gas-phase reaction WCl5(OH2) → WCl5 + H2O by ωB97M(2)//PBE0-D3(BJ) (remark: this method missed its lab check; spin-orbit coupling is treated only roughly) → bond dissociation enthalpy at 298 K 62.0 kJ/mol
the gas-phase reaction Bi(tBu)Cl2 → BiCl2 + tBu by r2SCAN-D4//PBE0-D3(BJ) (remark: not checked against measurements) → bond dissociation enthalpy at 298 K 164.0 kJ/mol
gas-phase reaction Ta(NtBu)(NH2)3 → Ta(NtBu)(NH2)2 + NH2 by r2SCAN-D4//PBE0-D3(BJ) (remark: not checked against measurements) → bond dissociation enthalpy at 298 K 411.4 kJ/mol
the gas-phase reaction GeCl2 → GeCl + Cl by r2SCAN-D4//PBE0-D3(BJ) → bond dissociation enthalpy at 298 K 401.0 kJ/mol
gas-phase reaction YCp3(NH2Me) → YCp3 + MeNH2 by PBE0-D3(BJ) (remark: not checked against measurements) → bond dissociation enthalpy at 298 K 79.2 kJ/mol, reaction entropy at 298 K and 1 bar 153 J/(mol K)
gas-phase reaction IrCl2 → IrCl + Cl by PBE0-D3(BJ) (remark: not checked against measurements; spin-orbit coupling is treated only roughly) → bond dissociation enthalpy at 298 K 401.8 kJ/mol, reaction entropy at 298 K and 1 bar 130 J/(mol K)
gas-phase reaction GeH2(NCMe) → GeH2 + MeCN, NCMe: acetonitrile by CCSD(T)//PBE0-D3(BJ) (remark: not checked against measurements) → bond dissociation enthalpy at 298 K 60.4 kJ/mol
gas-phase reaction TaO(OMe)3 → TaO(OMe)2 + OMe by CCSD(T)//PBE0-D3(BJ) (remark: not checked against measurements) → bond dissociation enthalpy at 298 K 483.5 kJ/mol
gas-phase reaction GaCl2(SMe) → GaCl2 + SMe by ωB97M(2)//PBE0-D3(BJ) (remark: not checked against measurements) → bond dissociation enthalpy at 298 K 321.8 kJ/mol
the gas-phase reaction IrCp(chd) → Ir(chd) + Cp, chd: 1,3-cyclohexadiene by CCSD(T)//PBE0-D3(BJ) (remark: not checked against measurements) → bond dissociation enthalpy at 298 K 527.2 kJ/mol
the gas-phase reaction HfF3(OH) → HfF3 + OH by ωB97M(2)//PBE0-D3(BJ) (remark: not checked against measurements) → bond dissociation enthalpy at 298 K 554.2 kJ/mol
gas-phase reaction Ti(NMe2)3(hmds) → Ti(NMe2)3 + hmds, hmds: bis(trimethylsilyl)amido by r2SCAN-D4//PBE0-D3(BJ) (remark: not checked against measurements) → bond dissociation enthalpy at 298 K 399.9 kJ/mol
gas-phase reaction Mg(MeCp)2 → Mg(MeCp) + MeCp by ωB97M-V//PBE0-D3(BJ) (remark: not checked against measurements) → bond dissociation enthalpy at 298 K 336.3 kJ/mol, Gibbs energy of reaction at 298 K and 1 bar 279 kJ/mol, Gibbs energy of reaction at 500 K and 1 bar 237 kJ/mol, Gibbs energy of reaction at 700 K and 1 bar 196 kJ/mol
gas-phase reaction Hf(NMe2)3(NC4H8) → Hf(NMe2)3 + NC4H8, NC4H8: pyrrolidino by CCSD(T)//PBE0-D3(BJ) (remark: not checked against measurements) → bond dissociation enthalpy at 298 K 393.3 kJ/mol
the gas-phase reaction AuMe(NMe3) → AuMe + NMe3 by ωB97M(2)//PBE0-D3(BJ) (remark: this method missed its lab check) → bond dissociation enthalpy at 298 K 144.6 kJ/mol
the gas-phase reaction B(iBu)Cl2 → BCl2 + iBu by CCSD(T)//PBE0-D3(BJ) (remark: not checked against measurements) → bond dissociation enthalpy at 298 K 430.7 kJ/mol
gas-phase reaction Hf(NMe2)3(NSi2H6) → Hf(NMe2)3 + NSi2H6, NSi2H6: disilylamido by CCSD(T)//PBE0-D3(BJ) (remark: not checked against measurements) → bond dissociation enthalpy at 298 K 501.1 kJ/mol
gas-phase reaction Fe(C6H6)(dmbd) → Fe(C6H6) + dmbd, dmbd: 2,3-dimethylbutadiene by r2SCAN-D4//PBE0-D3(BJ) (remark: not checked against measurements; the functionals disagree widely) → bond dissociation enthalpy at 298 K 271.2 kJ/mol
gas-phase reaction PtMe2(tmeda) → PtMe2 + tmeda, tmeda: tetramethylethylenediamine by r2SCAN-D4//PBE0-D3(BJ) (remark: not checked against measurements) → bond dissociation enthalpy at 298 K 202.2 kJ/mol
gas-phase reaction Co(hfac)2 → Co(hfac) + hfac, hfac: hexafluoroacetylacetonato by ωB97M(2)//PBE0-D3(BJ) (remark: not checked against measurements) → bond dissociation enthalpy at 298 K 433.7 kJ/mol
gas-phase reaction BBr3(C2H4) → BBr3 + C2H4 by CCSD(T)//PBE0-D3(BJ) (remark: a ligand is only loosely held) → bond dissociation enthalpy at 298 K 7.2 kJ/mol
gas-phase reaction Ge(NMe2)(OH)3 → Ge(NMe2)(OH)2 + OH by ωB97M(2)//PBE0-D3(BJ) (remark: not checked against measurements) → bond dissociation enthalpy at 298 K 437.0 kJ/mol
gas-phase reaction In(tBu)3 → In(tBu)2 + tBu by ωB97M-V//PBE0-D3(BJ) (remark: not checked against measurements) → bond dissociation enthalpy at 298 K 207.5 kJ/mol, Gibbs energy of reaction at 298 K and 1 bar 144 kJ/mol, Gibbs energy of reaction at 500 K and 1 bar 100 kJ/mol, Gibbs energy of reaction at 700 K and 1 bar 56 kJ/mol
gas-phase reaction Sn(OAc)2 → Sn(OAc) + OAc by PBE0-D3(BJ) (remark: not checked against measurements) → bond dissociation enthalpy at 298 K 386.6 kJ/mol, reaction entropy at 298 K and 1 bar 188 J/(mol K)